First-principles data

crystal, symmetry, system, method, tensile surface stress averaged over directions [N/m]
Pd2YbSi2, "I4/mmm, No. 139", "(001) surface, top layer a half layer of Yb, then Si", DFT (r2SCAN), 0.4
Sn4In4Ba3, "Immm, No. 71", "(001) surface, top layer Sn, then 2 In", DFT (r2SCAN), 1.4
Sr5Nb5O17, Pnnm, "(010) surface, ending in O over Sr", DFT (r2SCAN), 0.0
Sr5Ge3, I4/mcm, "(001) surface, ending in half a plane of Ge over 2 Sr", DFT (r2SCAN), -0.7
CsCl-type thorium monotelluride, -, "(111) surface, top layer a half layer of Th, then Te", r2SCAN+rVV10, 1.5
Os2BaP2, "I4/mmm, No. 139", "(101) surface, top layer P, then Os", DFT (r2SCAN), 1.0
InSc2Se4, "Cmcm, No. 63", "(100) surface, top layer InSc2Se4, then InSc2Se4", DFT (r2SCAN), 1.1
TeO2, C2, "(001) surface, ending in half a plane of O over O and Te", DFT (r2SCAN), 1.1
MnSrAsF, "P4/nmm, No. 129", "(101) surface, top layer Sr, then MnF", DFT (r2SCAN), -0.1
CuAg2YF8, "P-1, No. 2", "(110) surface, top layer F, then F and 2 F", DFT (r2SCAN), 0.7
Ta2TiC3, "Immm, No. 71", "(103) surface, top layer Ta2TiC3, then Ta2TiC3", DFT (r2SCAN), 3.8
Ca2Ir3O8, R-3m, "(0001) surface, ending in Ca over 3 O", DFT (r2SCAN), -0.7